Calculated properties

MS-PBEl predicts that Fe5In (P-3m1, #164) has a magnetic moment per atom of 2.1 μB per atom.